- β-Si₃N₄(0001) functionalized with OH at 6.0/nm² and NH at 6.0/nm², band of the antisymmetric Si-N stretch of NH bonded to two Si (one mode per cell), 1.5 nm² cell: r²SCAN+rVV10 (remark: such values missed their lab check in r2SCAN+rVV10; less sure, as it couples to atoms that were held) harmonic wavenumber 903 cm-1
- gaseous MgH(OH)⁻, doublet, anion of: hydrido(hydroxo)magnesium: ωB97X-D3(BJ) harmonic wavenumber (mode 1 of 6 in ascending order) 333 cm-1, harmonic wavenumber (mode 2 of 6 in ascending order) 376 cm-1, harmonic wavenumber (mode 3 of 6 in ascending order) 496 cm-1, harmonic wavenumber (mode 4 of 6 in ascending order) 609 cm-1, harmonic wavenumber (mode 5 of 6 in ascending order) 1360 cm-1, harmonic wavenumber (mode 6 of 6 in ascending order) 3937 cm-1
- a-SiO₂ (4.1 OH/nm²), band of the Si-O stretch of OH bonded to Si (mixed with the motion of the slab's own bonds; the lower in wavenumber of 2 such; one mode per cell) at the reacting site before the step O-H* + O-SiMe2(NMe2)* → (O)2SiMe2* + HNMe2 (earlier: SiMe2(NMe2)2 binds at O-H and loses NMe2 as HNMe2), 1.5 nm² cell: PBEsol (remark: such values missed their lab check in r2SCAN+rVV10; one small patch, and a learned potential made the glass) harmonic wavenumber 909 cm-1
- 4H-SiC (P63mc), B on Si's site next to C on Si's site, 4H polytype, charge +1, C1 symmetry, local vibrational mode: the 3rd highest of 5 found about its light atoms, mostly of atoms other than the defect's C and B, in a phonon gap: RPBE at r²SCAN's lattice (remark: its lab check passed, but had no case like this; the structure may be metastable in r2SCAN; the structure changed as it relaxed; further local modes may be missing) harmonic wavenumber 675 cm-1
- Si(110) with adsorbed H covering the rest of the surface, band of the Si-H stretch of SiH bonded to three Si (3 modes per cell) at the reacting site after the step AsH3(g) → AsH2* + H* (at two bonded surface atoms (bare Si and bare Si)), 1.3 nm² cell: rev-vdW-DF2 (remark: the product may have lower forms) harmonic wavenumber (intensity-weighted mean) 2082 cm-1
- monoclinic ZrO2 (P21/c), N on O's site next to N on O's site, charge +4, at a 3-fold site of O, C1 symmetry, local vibrational mode: the only one, mainly a stretch of N-N: r2SCAN (remark: its lab check passed, but had no case like this) harmonic wavenumber 2264 cm-1, harmonic wavenumber (¹⁵N in place of ¹⁴N at both of the defect's N) 2188 cm-1
- Ge(100)-(2×1), with one OH and one H on each dimer, and every OH on the same side of the row, band of the antisymmetric C-H stretch of CH3 bonded to C (6 modes per cell) at the reacting site after the step O-H* + Hf(NEtMe)4 → O-Hf(NEtMe)3* + HNEtMe, 1.3 nm² cell: r²SCAN+rVV10 (remark: the product may have lower forms) harmonic wavenumber (intensity-weighted mean) 3087 cm-1, anharmonic wavenumber (Morse estimate) 2958 cm-1, harmonic wavenumber with D in place of H 2286 cm-1
- CaF2 (Fm-3m), O on F's site next to a vacancy of F, charge 0, C2v symmetry, local vibrational mode: the 2nd highest of 3: r2SCAN (remark: may lie within the host's longitudinal optical band) harmonic wavenumber 452 cm-1
- Si0.5Ge0.5(100), with OH on each dimer's Si and H on its Ge, on alternate sides of the row, band of the bend of OH bonded to Si (mixed with the motion of the slab's own bonds; Si-O stretch of OH bonded to Si; 3 modes per cell), 1.2 nm² cell: PBEsol (remark: one random arrangement of the alloy) harmonic wavenumber (intensity-weighted mean) 858 cm-1
- corundum (Al₂O₃), complex of H in an interstitial position and H in an interstitial position, charge +2, C1 symmetry, local vibrational mode: the 2nd highest of 6, mainly a stretch of O-H: PBEsol at r²SCAN's lattice (remark: rough, as the stretch pulls hard on its neighbours) harmonic wavenumber 2953 cm-1
- wurtzite GaN (P6₃mc, no. 186), complex of substitutional S on the N site and a native N interstitial, charge 0, Cs symmetry, local vibrational mode: the highest of 4, shared by the defect's N and S: HSE06 at r²SCAN's lattice harmonic wavenumber 966 cm-1
- 2H-MoS₂, substitutional N on the S site, 2H polytype, at the measured lattice, charge 0, C3v symmetry, local vibrational mode: the 3rd highest of 3, mostly of atoms other than the defect's N, in a phonon gap: RPBE (remark: its lab check passed, but had no case like this) harmonic wavenumber 246 cm-1
- InGaZnO₄ (P2/m, no. 10), complex of substitutional N on the O site and H in an interstitial position, Ga and Zn ordered in rows, charge 0, Cs symmetry, local vibrational mode: the 2nd highest of 3, a bend or wag of H across its bond to N: RPBE at r²SCAN's lattice harmonic wavenumber 977 cm-1
- amorphous HfO2 with 6.7 OH per nm², band of the O-H stretch of OH bonded to two Hf (the highest in wavenumber of 3 such; one mode per cell), 1.2 nm² cell: PBEsol (remark: such values missed their lab check in r2SCAN+rVV10; one small patch, and a learned potential made the glass) harmonic wavenumber 3751 cm-1
- fluorinated β-Ga2O3(010), with 2.9 terminal F and 8.7 bridging F per nm², band of the Ga-F stretch of F bonded to Ga (4 modes per cell), 1.4 nm² cell: rev-vdW-DF2 (remark: such values missed their lab check in r2SCAN+rVV10) harmonic wavenumber (intensity-weighted mean) 653 cm-1
- diamond (C), complex of substitutional Al and H in an interstitial position, charge 0, Cs symmetry, local vibrational mode: the highest of 2, an asymmetric C-H-Al stretch: HSE06 at r²SCAN's lattice harmonic wavenumber 2891 cm-1